At the HSE06 level, LiMgGaTeO6 (R3, No. 146) shows a volume of 10.0 Å³/atom. According to r2SCAN, CaYPt2 (Fm-3m, No. 225) has a formation energy of -1.13 eV/atom. At the isotropic Eliashberg theory in r2SCAN level, Tl2CoPt3Se6 (P-3m1, No. 164) shows a superconducting temperature by isotropic Eliashberg theory of 0.0 K. At the DD-r2SCANH with spin-orbit coupling level, YAl2AsSe6 (P1, No. 1) shows an excess of the least direct gap over the band gap by DD-r2SCANH of 0.30 eV.